At the r²SCAN level, rhombohedral CaPd4CuGa2 [R-3m, rhombohedral] shows a mean Bader charge (Ca) of 1.40 e, a mean Bader charge (Pd) of -0.64 e, a mean Bader charge (Cu) of 0.24 e and a mean Bader charge (Ga) of 0.45 e.
According to r²SCAN, tetragonal NbV2Fe3 [P4/mmm, tetragonal] has a Curie temperature of 1200 K, a mean field temperature of 1650 K, a Curie Weiss temperature of -2510 K and a magnon bandwidth of 738 meV.
At the r²SCAN level, rhombohedral ThTiPt4Al2 [R-3m, rhombohedral] shows a states at the Fermi level of 0.34 per eV per atom.
According to r²SCAN, Ag4F3 [Amm2] has a states at the Fermi level of 0.24 per eV per atom.
According to r²SCAN, rhombohedral Ba4Ag3 [R-3m, rhombohedral] has a states at the Fermi level of 0.90 per eV per atom.
At the r2SCAN+rVV10 level, Cs2HgUCl6 [P21/m] shows a nearest neighbours (U–Cl) of 2.61 Å, a nearest neighbours (Hg–Cl) of 3.36 Å and a nearest neighbours (Cs–Cl) of 3.44 Å.
At the HSE level, rhombohedral Mg6Ga5N [R-3c, rhombohedral] shows a calculated band gap of 0.0 eV.
According to r²SCAN, tetragonal TbRh2B2C [I4/mmm, tetragonal] has an absorption of a small sphere in water (400 to 700 nm) of 16 μm²/μm³ and an absorption of a small sphere in water (700 to 1350 nm) of 6.6 μm²/μm³.
At the r2SCAN+rVV10 level, rhombohedral InCl3 [R-3, rhombohedral] shows a volume of 26 Å³ per atom.
At the r2SCAN+rVV10 shifted to the HSE06 gap level, monoclinic C4H2O4Pb [P21/c, monoclinic] shows an onset of direct absorption at 1 per μm of 4.66 eV, a calculated onset above band gap of 0.25 eV, an onset of direct absorption at 10 per μm of 4.96 eV, a direct absorption at 589 nm of 0.00 per μm and an efficiency of an ideal solar cell 0.5 μm thick by direct absorption of 0.0 %.
At the r²SCAN level, monoclinic LaHgO2Br [P21/m, monoclinic] shows an electrons per atom (filled shells, O 2p) of 4.9, a band centre from the valence band top (filled shells, O 2p) of -1.79 eV, an electrons per atom (filled shells, Br 4p) of 5.5 and a band centre from the valence band top (filled shells, Br 4p) of -1.29 eV.
At the r²SCAN level, SmRh6Ge4 [P-6m2] (remark: metallic, and in good metals electrons carry most of the heat) shows a bulk over shear modulus of 2.33, a longitudinal sound speed of 5.46 km/s, a transverse sound speed of 2.85 km/s, a mean sound speed of 3.19 km/s, a Debye temperature of 381 K and a minimum lattice thermal conductivity of 1.0 W/(m K).